DFT (LDA) run on Si3C4 (space group C2/m) finished: calculated band gap = 0.70 eV